DFT results

PET-OMAD-S (machine-learned potential) gives W<sub>4</sub>Al<sub>3</sub> (I4/mmm) a second-order elastic constant C<sub>44</sub> of 107.1 GPa, a polycrystalline Poisson's ratio ν (Hill average) of 0.327, a longitudinal sound velocity v<sub>l</sub> (polycrystalline) of 4.887 km/s, a transverse sound velocity v<sub>t</sub> of the polycrystalline aggregate of 2.477 km/s and a Debye temperature from elastic constants of 333.5 K.
PET-OMat-S (machine-learned potential) gives Nb<sub>2</sub>Mn<sub>3</sub>Pt (P6<sub>3</sub>/mmc) a second-order elastic constant C<sub>44</sub> of 76.59 GPa, a polycrystalline Poisson's ratio ν (Hill average) of 0.338, a longitudinal sound velocity v<sub>l</sub> (polycrystalline) of 5.415 km/s, a transverse sound velocity v<sub>t</sub> of the polycrystalline aggregate of 2.678 km/s and a Debye temperature from elastic constants of 371.4 K.
PET-MAD-S 1.6 (machine-learned potential) gives AlBP<sub>2</sub> (R3m) (constrained to the AlBAs<sub>2</sub> lattice) a second-order elastic constant C<sub>44</sub> of 59.22 GPa, a polycrystalline Poisson's ratio ν (Hill average) of 0.121, a longitudinal sound velocity v<sub>l</sub> (polycrystalline) of 7.988 km/s, a transverse sound velocity v<sub>t</sub> of the polycrystalline aggregate of 5.244 km/s and a Debye temperature from elastic constants of 650.3 K.
PET-OMat-S (machine-learned potential) predicts that Mn<sub>12</sub>Ge<sub>5</sub> (R32) has a second-order elastic constant C<sub>44</sub> of 49.25 GPa, a polycrystalline Poisson's ratio ν (Hill average) of 0.252, a longitudinal sound velocity v<sub>l</sub> (polycrystalline) of 4.473 km/s, a transverse sound velocity v<sub>t</sub> of the polycrystalline aggregate of 2.576 km/s and a Debye temperature from elastic constants of 366.2 K.
MACE-MPA-0 (machine-learned potential) gives BaMnZnF<sub>6</sub> (P312) a second-order elastic constant C<sub>44</sub> of 26.23 GPa, a polycrystalline Poisson's ratio ν (Hill average) of 0.342, a longitudinal sound velocity v<sub>l</sub> (polycrystalline) of 4.478 km/s, a transverse sound velocity v<sub>t</sub> of the polycrystalline aggregate of 2.196 km/s and a Debye temperature from elastic constants of 285.7 K.
SevenNet-0 (machine-learned potential) gives ordered Ti<sub>0.5</sub>Hf<sub>0.5</sub>Mn<sub>2</sub> (P-3m1) a second-order elastic constant C<sub>44</sub> of 24.80 GPa, a polycrystalline Poisson's ratio ν (Hill average) of 0.417, a longitudinal sound velocity v<sub>l</sub> (polycrystalline) of 4.961 km/s, a transverse sound velocity v<sub>t</sub> of the polycrystalline aggregate of 1.872 km/s and a Debye temperature from elastic constants of 265.9 K.
PBEsol gives Ta<sub>2</sub>MnFeIr<sub>2</sub>Al<sub>2</sub> (P-4m2) a second-order elastic constant C<sub>44</sub> of 127.9 GPa, a polycrystalline Poisson's ratio ν (Hill average) of 0.307, a longitudinal sound velocity v<sub>l</sub> (polycrystalline) of 5.377 km/s, a transverse sound velocity v<sub>t</sub> of the polycrystalline aggregate of 2.835 km/s and a Debye temperature from elastic constants of 392.5 K.
SevenNet-0 (machine-learned potential) gives ordered Ba<sub>0.5</sub>Sr<sub>0.5</sub>TeO<sub>4</sub> (P-3m1) a second-order elastic constant C<sub>44</sub> of 11.83 GPa, a polycrystalline Poisson's ratio ν (Hill average) of 0.377, a longitudinal sound velocity v<sub>l</sub> (polycrystalline) of 3.682 km/s, a transverse sound velocity v<sub>t</sub> of the polycrystalline aggregate of 1.639 km/s and a Debye temperature from elastic constants of 198.3 K.